When monoclinic (P21/c) Hf0.5Zr0.5O2 (clamped to the polar phase's (001) plane at -1% biaxial strain, in its own lowest orientation, one quasi-random Hf16Zr16O64 cell) is calculated with r2SCAN (remark: not checked against measurements), the ΔE relative to the polar Pca2_1 film is -46.6 meV per formula unit.

We ran r2SCAN on t-phase HfO2 (space group P42/nmc) with 6.25 cation% Ce (on a (001) polar-phase template at -1% epitaxial strain, in its own energetically favored orientation, one Hf30Ce2O64 quasirandom configuration) (remark: the same calculation in r2SCAN+rVV10 missed its lab check) and found that its ΔE relative to the polar Pca2_1 film is 70.3 meV per formula unit.

We ran r²SCAN+rVV10 on tetragonal P42/nmc Hf0.5Zr0.5O2 with La substituting 6.25% of the cation sites and charge-compensating vacancies on 1.56% of the O sites (on a (111) polar-phase template at +1% epitaxial strain, in its own energetically favored orientation, one Hf15Zr15La2O63 quasirandom configuration) (remark: this method missed its lab check; the tetragonal cell is distorted, and is tetragonal only on average) and found that its ΔE relative to the polar Pca2_1 film is 13.6 meV per formula unit.

When antipolar orthorhombic (Pbca) ZrO2 with Ca on 3.12% of the cation sites and compensating vacancies on 1.56% of the O sites (clamped to the polar phase's (001) plane at -3% biaxial strain, in its own lowest orientation, one quasi-random Zr31CaO63 cell) is calculated with LDA (remark: not checked against measurements), the ΔE relative to the polar Pca2_1 film is -83.8 meV per formula unit.

We ran r2SCAN on antipolar orthorhombic (Pbca) ZrO2 with Y on 6.25% of the cation sites and Ta on 6.25% of the cation sites (clamped to the polar phase's (001) plane at +2% biaxial strain, in its own lowest orientation, one quasi-random Zr28Y2Ta2O64 cell) (remark: not checked against measurements) and found that its ΔE relative to the polar Pca2_1 film is -10.4 meV per formula unit.

We ran r2SCAN on Ba-substituted m-phase HfO2 (P21/c) with a Ba cation fraction of 3.12% and a compensating O-vacancy fraction of 1.56% (on a (001) polar-phase template at +1% epitaxial strain, in its own energetically favored orientation, one Hf31BaO63 quasirandom configuration) (remark: not checked against measurements) and found that its ΔE relative to the polar Pca2_1 film is -40.1 meV per formula unit.

When polar orthorhombic (Pca21) HfO2 with Si on 6.25% of the cation sites (clamped to the polar phase's (001) plane at -3% biaxial strain, in its own lowest orientation, one quasi-random Hf30Si2O64 cell) is calculated with HSE06 on r²SCAN+rVV10 geometries (remark: not checked against measurements), the ΔE relative to the polar Pca2_1 film is -27.9 meV per formula unit.

When ZrO2 (monoclinic, P21/c) (coherent with the (111) plane of the polar phase at +3% biaxial strain, in its own most stable orientation) is calculated with HSE06 on r²SCAN+rVV10 geometries (remark: not checked against measurements), the ΔE relative to the polar Pca2_1 film is -51.0 meV per formula unit.

We ran r²SCAN+rVV10 on polar orthorhombic (Pca21) HfO2 with Al on 6.25% of the cation sites and compensating vacancies on 1.56% of the O sites (clamped to the polar phase's (111) plane at -1% biaxial strain, in its own lowest orientation, one quasi-random Hf30Al2O63 cell) (remark: not checked against measurements) and found that its ΔE relative to the polar Pca2_1 film is 0.0 meV per formula unit.

When ZrO2:Ge (Pca2₁, Ge on 6.25% of cation sites) (on a (111) polar-phase template at -1% epitaxial strain, in its own energetically favored orientation, one Zr30Ge2O64 quasirandom configuration) is calculated with LDA (remark: not checked against measurements), the ΔE relative to the polar Pca2_1 film is -0.1 meV per formula unit.

When antipolar orthorhombic (Pbca) Hf0.5Zr0.5O2 with Gd on 6.25% of the cation sites and compensating vacancies on 1.56% of the O sites (clamped to the polar phase's (111) plane at -1% biaxial strain, in its own lowest orientation, one quasi-random Hf15Zr15Gd2O63 cell) is calculated with PBEsol (remark: not checked against measurements), the ΔE relative to the polar Pca2_1 film is -9.6 meV per formula unit.

When the antipolar Pbca phase of Hf0.5Zr0.5O2 with 6.25% Ti substitution on the cation sublattice (on a (111) polar-phase template at -2% epitaxial strain, in its own energetically favored orientation, one Hf15Zr15Ti2O64 quasirandom configuration) is calculated with r2SCAN (remark: not checked against measurements), the ΔE relative to the polar Pca2_1 film is -19.2 meV per formula unit.

We ran r²SCAN+rVV10 on tetragonal P42/nmc Hf0.5Zr0.5O2 with Y substituting 6.25% of the cation sites and charge-compensating vacancies on 1.56% of the O sites (on a (001) polar-phase template at -1% epitaxial strain, in its own energetically favored orientation, one Hf15Zr15Y2O63 quasirandom configuration) (remark: this method missed its lab check) and found that its ΔE relative to the polar Pca2_1 film is 20.6 meV per formula unit.

When the tetragonal polymorph of HfO2 (P42/nmc) (coherent with the (111) plane of the polar phase at +1% biaxial strain, in its own most stable orientation) is calculated with PBEsol (remark: the same calculation in r2SCAN+rVV10 missed its lab check), the ΔE relative to the polar Pca2_1 film is 72.0 meV per formula unit.

We ran r2SCAN on Hf0.5Zr0.5O2 with the monoclinic P21/c structure and 6.25% cationic substitution by Ge (on a (111) polar-phase template at +2% epitaxial strain, in its own energetically favored orientation, one Hf15Zr15Ge2O64 quasirandom configuration) (remark: not checked against measurements) and found that its ΔE relative to the polar Pca2_1 film is 0.2 meV per formula unit.

We ran LDA on Ga-doped antipolar orthorhombic Pbca Hf0.5Zr0.5O2 with 6.25% Ga on the cation sites and 1.56% charge-compensating O vacancies on the O sites (on a (111) polar-phase template at +2% epitaxial strain, in its own energetically favored orientation, one Hf15Zr15Ga2O63 quasirandom configuration) (remark: not checked against measurements) and found that its ΔE relative to the polar Pca2_1 film is 1.5 meV per formula unit.